Computed values

## Sn2BO3Br [P321]
optB88-vdW results
direction-averaged hole mass mh (harmonic mean): 1.145 m0

## Mn2GeTe4 [I-42m]
r2SCAN results
remark: doubtful: it relaxed to a cell whose proportions differ from the given one's by over 8%
direction-averaged hole mass mh (harmonic mean): 0.874 m0
VRH shear modulus G: 10.86 GPa
VRH Young's modulus: 28.46 GPa
highest spin moment of any atom: 4.407 μ_B
isotropic Poisson ratio (VRH): 0.310

## SrSiN2 [Cmce]
PBEsol results
direction-averaged hole mass mh (harmonic mean): 0.876 m0

## ordered AlPSe2.5S0.5 [Cm]
HLE16 results
remark: doubtful
direction-averaged hole mass mh (harmonic mean): 0.687 m0

## SrNb2Se6 [C2/m]
r2SCAN results
direction-averaged hole mass mh (harmonic mean): 0.447 m0

## MgSnGe2O6 [R3]
LDA results
remark: doubtful
direction-averaged hole mass mh (harmonic mean): 0.838 m0

## SnHfO3 [R3m]
LDA results
direction-averaged hole mass mh (harmonic mean): 0.868 m0

## MgCd3SeSTe2 [Pm]
LDA results
direction-averaged hole mass mh (harmonic mean): 0.202 m0
energy relative to the composition-weighted average of MgCd3Se2Te2 and MgCd3S2Te2 in their Amm2 forms: 1.707 meV per atom

## CsInS2 [I-4m2]
LDA results
remark: doubtful
direction-averaged hole mass mh (harmonic mean): 1.188 m0

## RbCa2O6At [R-3]
LDA results
remark: doubtful
direction-averaged hole mass mh (harmonic mean): 3.838 m0

## HfFeIrAl [F-43m]
revTPSS results
direction-averaged hole mass mh (harmonic mean): 0.218 m0

## Sr3PbSe4 [Pmmm]
PBEsol results
direction-averaged hole mass mh (harmonic mean): 0.394 m0
VRH shear modulus G: 27.89 GPa
VRH Young's modulus: 69.94 GPa
isotropic Poisson ratio (VRH): 0.254
polycrystalline P-wave velocity: 3.908 km/s

## RbNa2BN2 [I4/mmm]
PBEsol results
direction-averaged hole mass mh (harmonic mean): 2.227 m0
VRH shear modulus G: 16.00 GPa
VRH Young's modulus: 42.91 GPa
stiffness matrix element C11: 80.03 GPa
stiffness matrix element C12: 22.77 GPa

## ZrSi2C3 [Imm2]
AM05 results
remark: doubtful: the gap is so narrow that the bands may be inverted
direction-averaged hole mass mh (harmonic mean): 0.790 m0

## MgSnCl6 [R-3]
r2SCAN results
direction-averaged hole mass mh (harmonic mean): 1.095 m0

## ordered Ca2Zn0.5Cd0.5As2 [Cm]
LDA results
direction-averaged hole mass mh (harmonic mean): 0.249 m0

## CsNaMgO2 [C2/c]
r2SCAN-L results
remark: doubtful
direction-averaged hole mass mh (harmonic mean): 3.612 m0

## ordered Mg0.75Zn0.25Se [R-3m]
TASK results
direction-averaged hole mass mh (harmonic mean): 0.636 m0

## HgBe5S3Se3 [P3m1]
r2SCAN results
direction-averaged hole mass mh (harmonic mean): 0.726 m0

## ZnBiS2I [C2/m]
PBEsol results
remark: doubtful
direction-averaged hole mass mh (harmonic mean): 0.675 m0

## MgHg2Te3 [Cmc2_1]
MVS results
direction-averaged hole mass mh (harmonic mean): 0.380 m0

## Ba2HfPdO6 [Fm-3m]
LDA results
remark: doubtful
direction-averaged hole mass mh (harmonic mean): 2.369 m0

## PbCd3Se4 [I-42m]
PBEsol results
direction-averaged hole mass mh (harmonic mean): 0.822 m0
VRH shear modulus G: 5.93 GPa
VRH Young's modulus: 17.06 GPa
stiffness matrix element C11: 55.08 GPa
stiffness matrix element C12: 42.56 GPa
stiffness matrix element C13: 42.21 GPa

## ordered Mg0.4Zn0.6O [Imm2]
r2SCAN results
direction-averaged hole mass mh (harmonic mean): 1.239 m0

## GeAs4STe6 [P-3m1]
rVV10 results
direction-averaged hole mass mh (harmonic mean): 0.164 m0
VRH shear modulus G: 25.37 GPa
VRH Young's modulus: 62.90 GPa
stiffness matrix element C11: 92.12 GPa
stiffness matrix element C12: 22.01 GPa

## KTlSeS [Ima2]
MS-B86bl results
direction-averaged hole mass mh (harmonic mean): 1.143 m0
energy relative to the composition-weighted average of KTlSe2 and KTlS2 in their I4/mcm forms: 4.489 meV per atom

## Li2Bi2O2SSe [P4mm]
rVV10 results
remark: doubtful
direction-averaged hole mass mh (harmonic mean): 0.793 m0

## Ba4MgTe5 [R-3m]
LDA results
direction-averaged hole mass mh (harmonic mean): 0.358 m0

## NaAg2BiBrCl5 [P1]
PBEsol results
remark: doubtful
direction-averaged hole mass mh (harmonic mean): 1.510 m0

## HfPtSi [F-43m]
PBEsol results
direction-averaged hole mass mh (harmonic mean): 0.425 m0
VRH shear modulus G: 70.28 GPa
VRH Young's modulus: 185.9 GPa
stiffness matrix element C11: 245.8 GPa
stiffness matrix element C12: 139.0 GPa

## GaGeP [P3m1]
r2SCAN+SOC results
direction-averaged hole mass mh (harmonic mean): 0.148 m0

## Lu2TiO5 [C2/c]
r2SCAN results
remark: doubtful
direction-averaged hole mass mh (harmonic mean): 3.257 m0